With HSE06, we obtain for the F interstitial adjacent to a Nb-for-Hf substitution (F_i–Nb_Hf) in monoclinic HfO2 (No. 14) (remark: Nb_Hf–F_i can rearrange into a lower defect; the host may rearrange around F_i(0); F_i can rearrange into a lower defect) a pairing energy (positive means attraction) for (Nb_Hf-F_i) (q = +1) from Nb_Hf (q = +1) + F_i (q = 0) of 0.05 eV.